lutetium cobalt iridium boride (LuCoIr2B2) (Cmmm, #65), 193Ir Mössbauer spectrum by r2SCAN -> δ_IS (Ir, rel. to Ir metal) 0.20 mm/s
Ti3MnIr4 (P4/mmm), 193Ir Mössbauer spectrum by r2SCAN -> δ_IS (Ir, rel. to Ir metal) 1.01 mm/s
intermetallic CoIr (Pmma, #51), 193Ir Mössbauer spectrum by r2SCAN -> δ_IS (Ir, rel. to Ir metal) 0.56 mm/s
iridium zinc silicide (Ir2ZnSi) (P4/mmm, #123), 193Ir Mössbauer spectrum by r2SCAN -> δ_IS (Ir, rel. to Ir metal) -0.70 mm/s
La2MnIr2 (Immm), 193Ir Mössbauer spectrum by r2SCAN -> δ_IS (Ir, rel. to Ir metal) 1.84 mm/s
intermetallic Sr3Ni4Ir2 (C2/m, #12), 193Ir Mössbauer spectrum by r2SCAN -> δ_IS (Ir, rel. to Ir metal) 1.74 mm/s
intermetallic TiMnRuIr (F-43m, #216), 193Ir Mössbauer spectrum by r2SCAN -> δ_IS (Ir, rel. to Ir metal) 1.00 mm/s
intermetallic Ba8IrAu2 (C2/m, #12), 193Ir Mössbauer spectrum by r²SCAN+rVV10 -> δ_IS (Ir, rel. to Ir metal) 3.18 mm/s